Computed values

Task: estimate the B2GP-PLYP-D3(BJ)//ωB97X-D3(BJ) result for the gas-phase dissociative electron attachment e⁻ + Rh(allyl)3 → Rh(allyl)2 + allyl⁻ (remark: not checked against measurements).
Answer: thermodynamic threshold energy at 0 K 2.00 eV

Task: estimate the PBE0-D3(BJ)//ωB97X-D3(BJ) result for the gas-phase dissociative ionization e⁻ + Zr(NEtMe)3 → Zr(NEtMe)2 + NEtMe⁺ (rearranged) + 2 e⁻ (remark: not checked against measurements; a ground state's spin is unsure).
Answer: thermodynamic threshold energy at 0 K 9.02 eV

Q: What does r2SCAN+rVV10 give for a 5-atom Au cluster on bare MgO(100) (lowest flat-lying form) (remark: the flat form isn't level)?
A: The closest Au···Au contact within the cluster is 2.60 Å, the nearest-neighbor distance to a surface O atom is 2.34 Å, the sum of the Bader charges of the cluster atoms is -0.60 e, the total Hirshfeld spin moment of the cluster is 0.8 μ_B and the cluster adhesion energy referenced to the unrelaxed gas-phase cluster in its supported shape (positive means bound) is 2.69 eV.

Q: What does rev-vdW-DF2//r2SCAN+rVV10 give for the reaction Cl* + H* → HCl(g) (recombinative desorption) at neighbouring atoms of two dimers in one row (Si-Cl and Sn-H) on otherwise clean Si(001)-2×1 (2.36 nm² cell) (remark: r2SCAN+rVV10 missed its lab check on barriers; a state with two lone dangling bonds may have a lower, spin-polarized form; the saddle may be that of another motion)?
A: The activation energy barrier (Ea) is 1.38 eV, the reverse reaction barrier relative to the adsorbed product state is 0.00 eV and the energetic span of the reaction path, desorption included (largest rise from any state to a later one) is 1.44 eV.

Q: What does PBEsol on HSE06 geometries give for the vacancy in alpha-germanium (at the measured lattice, charge -1, spin 1/2, about Cs symmetry, nucleus: Ge with 4 Ge at 2.45 to 2.49 Å, 2.49 Å from the atom with the most spin) (remark: probably depends on the cell's size; sensitive to the k-mesh)?
A: The N↑ − N↓ in the atom's Voronoi cell is 0.021 electrons.

Task: estimate the RPBE//rev-vdW-DF2 result for an adlayer of cymene on Ru(0001) (1.59 nm² cell, cymene: p-cymene) (remark: not checked against measurements; a forced packing, past saturation).
Answer: ΔE_ads per adsorbate (mean, 2.5 nm^-2, negative = exothermic) 1.55 eV

Task: estimate the LAK on r2SCAN geometries result for a Ga atom (bonded to 4 O; 3.01 Å from the defect) at interstitial H (charge -1; as a hydroxyl; nearest metals Ga at 2.3 Å, Ga at 2.4 Å, Ga at 2.4 Å, Ga at 2.9 Å and Ga at 3.0 Å) in amorphous Ga-Zn oxide (Ga:Zn = 5:1) (remark: such values missed their lab check; a learned potential made the glass; metals trap two of the electrons, and in HSE06 such forms are almost never as stable as charge +1).
Answer: ⁷¹Ga quadrupolar coupling constant C_Q 35.3 MHz

Q: What does r2SCAN ΔSCF on r2SCAN+rVV10 geometries give for a C atom (bonded to 2 H, C and S) of intact adsorbed BuSH on bare CoSi2(111), ending in a Si-Co-Si trilayer (coverage 0.91 per nm²) (remark: not checked against measurements)?
A: The core-level C 1s binding-energy shift (relative to C bonded to 2 H, C and S in gaseous BuSH, after adding the adsorbate-free surface's work function) is -1.29 eV, the initial-state part of the C 1s shift (relative to C bonded to 2 H, C and S in gaseous BuSH, after adding the adsorbate-free surface's work function) is 1.23 eV and the final-state (screening) part of the C 1s shift (relative to C bonded to 2 H, C and S in gaseous BuSH, after adding the adsorbate-free surface's work function) is -2.52 eV.

Task: estimate the rev-vdW-DF2 result for HfCpN adsorbed on Hf/N-terminated HfN(100) (remark: this method missed its lab check; the program warned about an electronic state).
Answer: formation energy relative to Hf(s), CH4(g), NH3(g) and H2(g) 3.93 eV

Q: What does HSE06 give for Cu on Zr's site in monoclinic ZrO2 in P21/c (charge +1, spin 1, about C1 symmetry, nucleus: O with 2 Zr at 2.07 to 2.10 Å and 1 O at 2.30 Å, 2.72 Å from the atom with the most spin) (remark: a lower, rearranged state exists)?
A: The ¹⁷O HFC principal value Aii (lowest in magnitude) is 33.8 MHz, the oxygen-17 hyperfine interaction tensor eigenvalue with the middle absolute value is 35.0 MHz, the ¹⁷O A-tensor eigenvalue of largest magnitude is -138 MHz and the core contribution to the ¹⁷O Fermi contact term is 49.8 MHz.

Task: estimate the r2SCAN result for the BCC W(110)/BCC W(110) contact with a cubic (B1) TiN(001) interlayer 4 atomic layers thick (stacking sequence from the bottom, 15:12:15 surface-cell match, coherency strain at most 2.2%, relative azimuthal rotation of close-packed rows between neighbours 8° then 8°) (remark: an idealized interface).
Answer: areal Bader charge density of the bottom W 1.0 e/nm², Q_Bader/A of the TiN -1.9 e/nm² and top W net Bader charge per unit interface area 1.0 e/nm²

Task: estimate the rev-vdW-DF2//r2SCAN+rVV10 result for the reaction HF(g) → HF(surface, split or whole) on rearranged form of amorphous InGaZnO4 with OH, after adsorbing 0.9 HF per nm² (1.16 nm² cell) (remark: not checked against measurements; one patch of a glass that a learned potential made).
Answer: ΔEr averaged over coverage from 0 to this value -1.29 eV

Task: estimate the ωB97M-V//ωB97X-D3(BJ) result for gaseous PtO2 (name: platinum dioxide) (remark: unsure, as CCSD(T) disagrees; the double hybrid and the other functionals disagree; spin-contaminated).
Answer: adiabatic ionisation potential (AIP) 11.31 eV

Task: estimate the CCSD(T)//ωB97X-D3(BJ) result for the gas-phase ligand exchange SiHCl3 + BH3 → SiH2Cl2 + BH2Cl (remark: not checked against measurements).
Answer: enthalpy of activation at 298 K (singlet pathway, from separated reactants) 61.2 kJ/mol

Q: What does rev-vdW-DF2 with HSE06 band edges give for an interstitial B atom in monoclinic ordered Ga0.125Al0.875N in Cm, no. 8 (atomically ordered alloy, each species in equilibrium with its pure elemental phase) (remark: a lower state may be missing; not checked against measurements)?
A: The formation energy with the Fermi level at midgap is 4.99 eV and the stable charge state q at midgap EF is 2 e.

Task: estimate the HSE06 result for an interstitial Pd atom in elemental silicon-I (using elemental reference phases for the atomic chemical potentials) (remark: a lower state may be missing; a hybrid suits this metal reservoir poorly; not checked against measurements).
Answer: formation energy with the Fermi level at midgap 0.44 eV, stable charge state q at midgap EF 0.00 e and E_f(q = 0, EF = E_VBM) 0.44 eV